r2SCAN+rVV10 gives ZnBeTe2 (P-4m2) an electron effective mass m* of 0.33 m_e.

r²SCAN predicts that CaAg$_2$In$_5$ (Immm, No. 71) has an electron occupation of the 4d subshell per silver atom of 9.8, a barycentre of the filled part of the Ag 4d band referenced to the Fermi energy of -5.55 eV, an electron occupation of the 5s subshell per indium atom of 1.2, a barycentre of the filled part of the In 5s band referenced to the Fermi energy of -5.51 eV, an electron occupation of the 5p subshell per indium atom of 2.2 and a barycentre of the filled part of the In 5p band referenced to the Fermi energy of -3.31 eV.